Computed values

When a nitrogen interstitial in alpha-GaN (charge 0, spin 1/2, about Cs symmetry, nucleus: N with 4 Ga at 1.92 to 1.97 Å, 3.77 Å from the atom with the most spin, mean of 2 alike) is calculated with r²SCAN on HSE06 geometries (remark: in a test radical the isotropic part was over 25% off the all-electron value), the ¹⁴N isotropic hyperfine coupling constant is 5.86 MHz and the b(¹⁴N) in A∥ = a + 2b is 1.46 MHz.
We ran r²SCAN on HSE06 geometries on a tin dopant on a silicon site in beta-Si$_3$N$_4$ [P6$_3$/m] (charge -1, spin 1/2, about Cs symmetry, nucleus: N with 2 Si at 1.68 Å and 1 Sn at 2.03 Å, 2.03 Å from the atom with the most spin) (remark: this charge is never the stable one; in a test radical the isotropic part was over 25% off the all-electron value) and found that its ¹⁴N isotropic hyperfine coupling constant is 58.1 MHz and its b(¹⁴N) in A∥ = a + 2b is 8.76 MHz.